Calculations on CaCeFe2O6 [R32] (at p = 2 GPa) with GGA-PBE yield a density of states within about 0.2 eV of the Fermi energy of 0.800 states/eV per atom, a spin polarization near the Fermi level of -67.96 % and a largest local magnetic moment (spin contribution) of 2.493 Bohr magnetons.

Calculations on NbO2 [I41/amd] with LDA yield a density of states within about 0.2 eV of the Fermi energy of 0.237 states/eV per atom and an energy relative to the rutile phase of -2.83 meV/atom.

Calculations on HfPd2 [I4/mmm] with GGA-PBE yield a density of states within about 0.2 eV of the Fermi energy of 0.609 states/eV per atom and an average Fermi velocity of 4.173 10⁵ m/s.

Calculations on NiAs-type MnSb [P63/mmc] (on the lattice of MnBi) with GGA-PBE yield a density of states within about 0.2 eV of the Fermi energy of 0.523 states/eV per atom, a spin polarization near the Fermi level of 7.22 % and a largest local magnetic moment (spin contribution) of 3.377 Bohr magnetons. Experimentally, unstrained MnSb (NiAs type, P63/mmc) has an ordered moment of 3.3 μB (powder, for Mn, 293 K, magnetic form factor extrapolated to zero scattering vector, neutron diffraction).

With LDA, we obtain for AuInClBr [Amm2] (remark: doubtful) a density of states within about 0.2 eV of the Fermi energy of 0.114 states/eV per atom.

Calculations on In2Se2HI [Pmm2] (same cell size and shape as Y2Se2HI) with PBE+D3(BJ) yield a density of states within about 0.2 eV of the Fermi energy of 0.536 states/eV per atom.

Calculations on HgBa2FeO4 [P4/mmm] with RPBE+U yield a density of states within about 0.2 eV of the Fermi energy of 0.125 states/eV per atom, a spin polarization near the Fermi level of 54.16 % and a largest local magnetic moment (spin contribution) of 3.711 Bohr magnetons.

Calculations on PbGeSi6 [P3m1] with GGA-PBEsol yield a density of states within about 0.2 eV of the Fermi energy of 0.161 states/eV per atom.

Calculations on ordered Hf0.5Ti0.5Si [P21/m] with LAK yield a density of states within about 0.2 eV of the Fermi energy of 0.235 states/eV per atom.

Calculations on Sc2Nb2AuCu [Cm] (ε_biax = -1.5% in the (001) plane) with GGA-PBEsol (remark: doubtful: the average over energy may be far from the value at the Fermi level itself, and can even change the other way) yield a density of states within about 0.2 eV of the Fermi energy of 0.625 states/eV per atom.

Calculations on fcc titanium with LDA yield a density of states within about 0.2 eV of the Fermi energy of 1.765 states/eV per atom and an average Fermi velocity of 3.381 10⁵ m/s.

Calculations on bismuth antimonate [P-4m2] (at p = 5 GPa) with r²SCAN yield a density of states within about 0.2 eV of the Fermi energy of 0.077 states/eV per atom.